DFT results

Within GGA-PBEsol, a sheet of HfZrTiSe₆ (+1.5% in-plane biaxial strain) is found to have an electron affinity of 5.28 eV.

Within GGA-PBE, hexagonal LuH₃O₃ (P6₃, no. 173) is found to have a volume of 8.5 Å³ per atom.

trigonal GaAlN₂ (P3m1, no. 156) ((0001)-plane biaxial strain: +1.2%) was studied in mBJ, where its theoretical smallest direct gap equals 3.352 eV.

Mg2EuCu9 (P63/mmc) was studied in PBE+U, where its lattice constant a equals 5.117 Å and its lattice constant c equals 16.16 Å.

trigonal TiMo₂NbS₈ (P3m1, no. 156) (-1% [1-100] uniaxial strain) was studied in optB88-vdW, where its volume equals 18.8 Å³ per atom.

Within SevenNet-0 (machine-learned potential), rhombohedral Fe₂Co₂Ni (R3m, no. 160) ((0001)-plane biaxial strain: -1.5%) is found to have an energy relative to the unstrained cell of 2.208 meV/atom and a mean in-plane stress, positive in tension of -1.200 GPa.

Within GGA-PBEsol, Sc4InN5 (C2/m) (+2% biaxial strain in the (001) plane) is found to have an electron effective mass of 0.47 electron masses.

Within SevenNet-l3i5 (machine-learned potential), trigonal AlB₂As₃ (P3m1, no. 156) is found to have a shear modulus (Hill average) of 39.43 GPa, a Young's modulus (Hill average) of 99.59 GPa, an elastic constant C11 of 113.3 GPa, an elastic constant C12 of 24.06 GPa, an elastic constant C13 of 47.46 GPa and an elastic constant C33 of 201.0 GPa.